{"compound": "rhombohedral barium titanate", "system": "Au substituting for Ba", "method": "HSE06", "Au–O nearest-neighbour bond length for charge +3 [angstrom]": 1.89, "distance of the Au atom from the lattice site, charge +3 [angstrom]": 1.00, "Au–O nearest-neighbour bond length for charge +1 [angstrom]": 1.99, "distance of the Au atom from the lattice site, charge +1 [angstrom]": 1.47, "Au–O nearest-neighbour bond length for charge -1 [angstrom]": 2.61, "distance of the Au atom from the lattice site, charge -1 [angstrom]": 0.29}
{"compound": "ordered Hf0.5Zr0.5O2", "space_group": "P21", "system": "Au in an interstitial position, alloy with an ordered atomic arrangement", "method": "HSE06", "Au–O nearest-neighbour bond length for charge +4 [angstrom]": 1.94, "Au–O nearest-neighbour bond length for charge +3 [angstrom]": 1.94, "Au–O nearest-neighbour bond length for charge +1 [angstrom]": 2.09, "Au–O nearest-neighbour bond length for charge -1 [angstrom]": 2.42}
{"compound": "wurtzite beryllium oxide", "system": "Au in an interstitial position", "method": "DD-RSH-CAM", "Au–O nearest-neighbour bond length for charge +4 [angstrom]": 1.93, "Au–O nearest-neighbour bond length for charge +3 [angstrom]": 1.84, "Au–O nearest-neighbour bond length for charge +2 [angstrom]": 1.90, "Au–O nearest-neighbour bond length for charge +1 [angstrom]": 1.86}